Simulation summary

The reaction Hf(NMe2)4 → C8H23HfN4* + H* (by C-H scission; Hf(NMe2)4 = tetrakis(dimethylamido)hafnium) at a full inhibitor layer of 1,3-diisopropylimidazol-2-ylidene (bound by IiPr → C9H15N2* + ½ H2; 1.3 per nm²) on bare W(110) (1.48 nm² cell) was studied in r²SCAN+rVV10, where its TS bond length of the reacting C–H pair equals 1.50 angstrom, its TS bond length of the reacting H–W pair equals 1.84 angstrom and its TS bond length of the reacting C–W pair equals 2.59 angstrom.